When Al4Pt in I4/mmm (lattice fixed to that of CoAl4) is calculated with LDA, the density of states N(E) averaged over approximately EF ± 0.2 eV is 0.332 states/eV per atom.